DFT results

lanthanum rhodium selenide La$_{3}$RhSe$_{2}$ (I4/mmm, no. 139), (100) surface, 8.5 Å slab; GGA-PBEsol; work function Φ: 2.9 eV
intermetallic MoRu$_{6}$Al$_{5}$(001) surface (Immm, no. 71), 6.3 Å slab; HSE; work function Φ: 4.7 eV
intermetallic Co$_{5}$Pd$_{3}$(11$\bar{2}$0) surface (P3m1, no. 156), 6.5 Å slab; r²SCAN; work function Φ: 4.5 eV
Y5Pd4In (P4/mmm), (110) surface, 4.9 Å film; r²SCAN; work function Φ: 3.1 eV
Mg2AuAg (Fm-3m), (110) surface, 13.9 Å film; DFT-LDA; work function Φ: 4.3 eV
intermetallic Sr$_{3}$ZnIn(010) surface (Cmcm, no. 63), 10.8 Å slab; r²SCAN; work function Φ: 2.6 eV
intermetallic HfAgCuIn, (110) thin film, roughly 14 Å in thickness, outermost Ag sites occupied by Pd; HSE; work function Φ: 4.4 eV
intermetallic CrAl$_{3}$(0001) surface (P6$_{3}$/mmc, no. 194), 4.5 Å slab; PBEsol+SOC; work function Φ: 4.4 eV
intermetallic ZrNi$_{2}$Sn(10$\bar{1}$0) surface (P6$_{3}$/mmc, no. 194), 11.0 Å slab; r2SCAN+rVV10; work function Φ: 3.8 eV
strontium copper nickel phosphide SrCuNiP$_{2}$ (I$\bar{4}$m2, no. 119), (100) surface, 10.0 Å slab; rMS-RPBEl; work function Φ: 3.2 eV
Fe3Sn (P63/mmc), (10-10) surface, 9.3 Å film; GGA-PBEsol; work function Φ: 4.6 eV
intermetallic Fe$_{5}$Sn(10$\bar{1}$0) surface (P$\bar{3}$m1, no. 164), 14.2 Å slab; GGA-PBEsol; work function Φ: 4.2 eV
lanthanum platinum aluminum silicide La$_{2}$PtAl$_{6}$Si$_{4}$ (R$\bar{3}$m, no. 166), (10$\bar{1}$1) surface, 10.8 Å slab; mBEEF; work function Φ: 3.7 eV
intermetallic Sc$_{4}$Ag$_{2}$ZnGa(11$\bar{2}$0) surface (R$\bar{3}$m, no. 166), 7.1 Å slab; GGA-PBEsol; work function Φ: 3.9 eV
zirconium tantalum carbide Zr$_{4}$TaC$_{4}$ (I4/m, no. 87), (100) surface, 10.9 Å slab; r²SCAN; work function Φ: 3.2 eV
Ta2CSb2 (R-3m), sheet, 1 layer; HSE06+D3(BJ) (remark: doubtful); work function Φ: 4.5 eV